| Compound | Symmetry | Method | Remark | Total magnetic moment per atom [μB per atom] |
|---|---|---|---|---|
| Sn2SbO6 | C2 | r2SCAN+rVV10 | - | 0.0 |
| Ga2IrO5 | R-3m | DFT (r2SCAN) | the magnetic order is undecided | 0.0 |
| V5Ni | Cmcm | DFT (r2SCAN) | - | 0.0 |
| SrGe4 | R-3m | r2SCAN+rVV10 | - | 0.0 |
| Cu2ThO4 | P42/nnm | r2SCAN+U | - | 0.0 |
| Mn4B6PoO12 | I-43m | r2SCAN+U | - | 0.0 |
| Sc3Co3SnSi2 | P-62m | DFT (r2SCAN) | - | 0.0 |
| Be4Al5V3O16 | Pmn21 | r2SCAN+U | the magnetic order is undecided | 0.1 |
| ZnV2O4 | I41/a | r2SCAN+U | - | 0.0 |
| YCrMoN4 | P-1 | DFT (r2SCAN) | - | 0.0 |
| La2Cu2O5 | P2/c | r2SCAN+U | - | 0.0 |
| Mg3Co2H12 | P-4m2 | DFT (r2SCAN) | - | 0.0 |
| HfMnAl | Imma | DFT (r2SCAN) | - | 0.0 |
| SnNb2O7 | Cm | r2SCAN+rVV10 | - | 0.0 |
| AuSiNS | C2/c | r2SCAN+rVV10 | - | 0.0 |
| Co6Pd2C | P4/mmm | DFT (r2SCAN) | - | 0.0 |